{"formula": "Ta", "sg": "P42/mnm", "case": "Ag migration by the interstitial mechanism", "xc": "PBEsol on r2SCAN geometries", "remark": "not checked against measurements; a lower path may be missing; activation energies built on it missed their lab check", "activation energy for migration in the [001] direction [eV]": 0.94, "Em (3D) [eV]": 1.16}
{"formula": "diffusion of the pair of substitutional S and a vacancy on Ni sites in bulk MnP-type NiSi", "xc": "RPBE", "remark": "not checked against measurements", "migration activation energy [eV]": 1.83}
{"formula": "dimolybdenum carbide", "sg": "Pbcn, #60", "case": "vacancy-mediated Os diffusion, on the Mo site, paired with a V_Mo, axes a < c < b", "xc": "RPBE on r2SCAN geometries", "remark": "not checked against measurements; activation energies built on it missed their lab check", "migration energy in the (010) plane [eV]": 2.74, "Em (3D), upper bound [eV]": 2.83, "highest saddle-point energy for solute jumps, relative to the most stable solute–vacancy pair [eV]": 2.49}
{"formula": "vanadium aluminum carbide", "sg": "P63/mmc, #194", "case": "vacancy-mediated Y diffusion, substitutional on the Al site, paired with V_Al", "xc": "optB86b-vdW on r2SCAN geometries", "remark": "not checked against measurements; an upper bound; activation energies built on it missed their lab check", "migration energy in the (001) plane [eV]": 0.71, "highest saddle-point energy for solute jumps, relative to the most stable solute–vacancy pair [eV]": 0.18}
{"formula": "tantalum hemicarbide", "sg": "P-3m1, #164", "case": "vacancy-mediated Sc diffusion, substitutional on the Ta site, paired with V_Ta", "xc": "DFT-r2SCAN", "remark": "not checked against measurements; activation energies built on it missed their lab check", "migration energy in the (001) plane [eV]": 3.64, "Em (3D), upper bound [eV]": 6.37, "highest saddle-point energy for solute jumps, relative to the most stable solute–vacancy pair [eV]": 3.42}
{"formula": "rhodium aluminide", "sg": "Pm-3m, #221", "case": "vacancy-mediated Ca diffusion, substitutional on the Rh site, paired with V_Rh", "xc": "RPBE on r2SCAN geometries", "remark": "not checked against measurements; an upper bound; activation energies built on it missed their lab check", "Em (3D) [eV]": 3.22, "highest saddle-point energy for solute jumps, relative to the most stable solute–vacancy pair [eV]": 1.73}
{"formula": "Ni3Si", "sg": "Pm-3m", "case": "Ti migration by the interstitial mechanism", "xc": "RPBE on r2SCAN geometries", "remark": "not checked against measurements", "Em (3D) [eV]": 1.34, "transition-state solution energy of Ti, highest saddle, vs. elemental bulk Ti [eV]": 3.97, "energy cost of the true interstitial over the most stable form, where it replaces a host atom on its site [eV]": 1.27, "migration barrier for purely interstitial diffusion, without occupying a host lattice site [eV]": 1.68}
{"formula": "diffusion of the Mo vacancy in bulk tetragonal MoSi2", "xc": "RPBE+D4", "remark": "the same calculation in r2SCAN missed its lab check; its electronic state is unsure; its dispersion energy is unsure", "migration activation energy [eV]": 5.60}
{"formula": "molybdenum monocarbide", "sg": "P-6m2, #187", "case": "vacancy-mediated Re diffusion, substitutional on the Mo site, paired with V_Mo", "xc": "RPBE on r2SCAN geometries", "remark": "not checked against measurements; a structure wasn't relaxed in its final electronic state; activation energies built on it missed their lab check", "activation energy for migration in the [001] direction [eV]": 3.17, "Em (3D), upper bound [eV]": 3.90, "highest saddle-point energy for solute jumps, relative to the most stable solute–vacancy pair [eV]": 3.16}
{"formula": "divanadium nitride", "sg": "P-31m, #162", "case": "Cr diffusing interstitially", "xc": "DFT-r2SCAN", "remark": "not checked against measurements", "migration energy in the (001) plane [eV]": 1.21, "Em (3D) [eV]": 1.45, "transition-state solution energy of Cr, highest saddle, vs. elemental bulk Cr [eV]": 6.01}
{"formula": "TaN", "sg": "P-6m2", "case": "Au migration by the vacancy mechanism, on N's site, paired with a vacancy of N", "xc": "DFT-r2SCAN", "remark": "not checked against measurements; activation energies built on it missed their lab check", "migration energy in the (001) plane [eV]": 4.43, "Em (3D), upper bound [eV]": 4.61, "highest saddle-point energy for solute jumps, relative to the most stable solute–vacancy pair [eV]": 1.55}
{"formula": "IrAl", "sg": "Pm-3m, #221", "case": "vacancy-mediated Os diffusion, substitutional on the Ir site, paired with V_Ir", "xc": "RPBE on r2SCAN geometries", "remark": "not checked against measurements; an upper bound; activation energies built on it missed their lab check", "Em (3D) [eV]": 5.33, "highest saddle-point energy for solute jumps, relative to the most stable solute–vacancy pair [eV]": 4.75}